{"formula": "bare Ru(0001) versus methylated amorphous SiO2 (a model of SiOCH), with 2.8 Si-CH3 and 1.4 OH per nm²", "case": "initial uptake of bis(2,4-dimethylpentadienyl)ruthenium after the inhibitor (dimethylamino)trimethylsilane (100 Pa; a full layer wherever it stays), precursor at 10 Pa", "xc": "transition-state theory on r2SCAN+rVV10 (no better than guessing on published processes)", "remark": "this method missed its lab check on sticking probabilities; first steps on ideal surfaces, not a film's selectivity; one patch of a glass that a learned potential made; the slab may have a lower form; this approach missed its lab check on selectivity; uptake on Ru(0001) may be too high", "log10 of the uptake rate on Ru(0001) over that on SiOCH (150 °C)": 6.8, "log10 of the uptake rate on Ru(0001) over that on SiOCH (250 °C)": 5.2, "log10 of the uptake rate on Ru(0001) over that on SiOCH (350 °C)": 4.1}